First-principles data

The (0 0 1) facet of MgAu2F8 in No. 14 (outermost layer F, subsurface F and Au) was studied in DFT-r2SCAN, where its surface energy per unit area equals 0.51 J/m^2.
Within DFT-r2SCAN, the (1 0 0) facet of MgTaCoIr in No. 216 (outermost layer a half-occupied layer of MgTa, subsurface CoIr) is found to have a surface energy per unit area of 3.06 J/m^2.
Within r2SCAN+rVV10, the (0001) facet of Sb4S3 in No. 166 (outermost layer Sb, subsurface Sb and S) is found to have a surface energy per unit area of 0.21 J/m^2.
Within r2SCAN+rVV10, the (1 1 0) facet of cubic potassium hexabromoplatinate (outermost layer 2 Br, subsurface K2PtBr2) is found to have a surface energy per unit area of 0.21 J/m^2.
The (0 0 1) facet of UFeSi in No. 62 (outermost layer U, subsurface Si) was studied in DFT-r2SCAN, where its surface energy per unit area equals 1.99 J/m^2.
The (0 1 0) facet of Pr2Tl in No. 59 (outermost layer Pr, subsurface Pr2Tl2) was studied in DFT-r2SCAN, where its surface energy per unit area equals 0.94 J/m^2.
The (1 0 0) facet of ErAuAl in No. 62 (outermost layer Er, subsurface Al) was studied in DFT-r2SCAN, where its surface energy per unit area equals 1.48 J/m^2.
Within DFT-r2SCAN, the (0 1 0) facet of La2SiO4Se in No. 57 (outermost layer La, subsurface 2 O) is found to have a surface energy per unit area of 0.96 J/m^2.
The (11-20) facet of ordered Ga0.5Al0.5P in No. 160 (outermost layer GaAlP2, subsurface GaAlP2) was studied in DFT-r2SCAN, where its surface energy per unit area equals 0.98 J/m^2.
The (1 0 -1) facet of UCr5P3 in No. 11 (outermost layer U, subsurface 2 Cr) was studied in DFT-r2SCAN, where its surface energy per unit area equals 1.77 J/m^2.
The (0001) facet of Ti3IrPtIn3 in No. 174 (outermost layer a half-occupied layer of Ti, subsurface IrPtIn3) was studied in DFT-r2SCAN, where its surface energy per unit area equals 1.55 J/m^2.
Within DFT-r2SCAN, the (1 1 0) facet of Ca3Sn2O7 in No. 36 (outermost layer O (out of CaO), subsurface Ca (out of CaO) and SnO2) is found to have a surface energy per unit area of 1.30 J/m^2.
Within DFT-r2SCAN, the (1 1 0) facet of Nb5Ge in No. 65 (outermost layer a half-occupied layer of Ge, subsurface Nb) is found to have a surface energy per unit area of 2.19 J/m^2.
The (0 1 0) facet of Ag3SnP7 in No. 11 (outermost layer a half-occupied layer of AgSnP, subsurface Ag) was studied in DFT-r2SCAN, where its surface energy per unit area equals 0.82 J/m^2.
Within DFT-r2SCAN, the (0 0 1) facet of Ag2B2Se3S in No. 5 (outermost layer a half-occupied layer of S, subsurface B) is found to have a surface energy per unit area of 0.43 J/m^2.
The (1 0 0) facet of ZrTa2N in No. 129 (outermost layer ZrTa2N, subsurface ZrTa2N) was studied in DFT-r2SCAN, where its surface energy per unit area equals 2.65 J/m^2.